DFT results

compound, symmetry, case, theory, remark, result, measured
tetragonal MgFeO2, P4/mmm, -, DFT (PBEsol), -, mass density 4.740 g cm⁻³; average nearest-neighbor distance 1.979 angstrom; cell parameter a 3.717 angstrom; c lattice constant 2.844 angstrom; average distance from the Mg site to its 8 nearest neighbors 2.340 angstrom, -
trigonal Ni6AuCu2Sn3, P-3m1, under biaxial strain of +2% in the (0001) plane, DFT (PBEsol), -, cell volume per atom 13.7 Å³/atom, -
rhombohedral Si3C, R3m, -, DFT (r2SCAN), -, DOS near E_F (about ±0.2 eV) 0.155 states/eV per atom; ⟨v_F⟩ 6.408 10⁵ m/s, -
Ge9Si, I-4m2, -, PBE+D3, without LO-TO splitting, maximum zone-center phonon frequency (no LO-TO splitting) 376 1/cm, -
cubic GeTe, -, -, HSE03, -, calculated band-gap energy 0.27 eV, "GeTe (amorphous): optical gap 0.7 eV (298 K, Tauc extrapolation, optical absorption)"
trigonal ordered Mg0.5Zn0.5O, P3m1, under biaxial strain of +0.8% in the (0001) plane, DFT (PBE), -, lattice strain perpendicular to the (0001) planes -0.840 %, -
rhombohedral TaZrCN, R3m, -, PET-OMAD-S (machine-learned potential), -, formation enthalpy -1.27 eV atom⁻¹, -
orthorhombic TaMo6, Fmmm, -, DFT (PBE), -, cell volume per atom 16.1 Å³/atom, -
rhombohedral ordered ZnGa0.5Al1.5O4, R-3m, -, r²SCAN+D4, -, cell volume per atom 9.6 Å³/atom, -
InGaS2, P-6m2, -, MACE-MPA-0+D3(BJ) (machine-learned potential), -, Voigt–Reuss–Hill shear modulus 15.99 GPa; E_VRH 39.35 GPa; c11 83.53 GPa; c12 29.10 GPa; c13 -3.04 GPa; c33 37.00 GPa, -
GaAlNBi, Pmm2, -, DFT (PBE), -, mass density 6.591 g cm⁻³; average nearest-neighbor distance 2.184 angstrom; cell parameter a 3.280 angstrom; unit-cell edge length b 4.022 angstrom; c lattice constant 6.106 angstrom; average distance from the N site to its 4 nearest neighbors 2.010 angstrom, -
tetragonal Mg3Na2P2S, P4/mmm, under biaxial strain of -2.4% in the (001) plane, DFT (r2SCAN), without LO-TO splitting, maximum zone-center phonon frequency (no LO-TO splitting) 392 1/cm, -